Q: What does HSE06+BSE give for La2MgSiO6 (space group R-3) ((0001)-plane biaxial strain: -3.6%, cell clamped out of plane)?
A: The n(589 nm) with excitonic effects is 2.157.